Calculated properties

* hydroxyl-covered wurtzite-type ZnO(0001) bearing 5.6 bridge-bonded OH groups per square nanometer, surface Zn atom (bonded to 5 O, and to Cl of the adsorbate; 0.9 Å below the adsorbate-free surface's top heavy atom) beside intact adsorbed AlCl3, coverage 0.92 per nm²: HSE06 ΔSCF on r2SCAN+rVV10 geometries (remark: its lab check passed, but had no case like this; the slab has an unscreened polarization field; partly dissociated, with a bond stretched by over 18%; the slab's own field lowers the top's lines by roughly 0.2 eV against the substrate's; its calibration, in a metal, may not carry over; at best metastable, as a reacted form is lower; a bond of the surface opens) core-level Zn 2p3/2 binding energy (from the vacuum level of the adsorbate-free surface, calibrated to one measured line) 1024.17 eV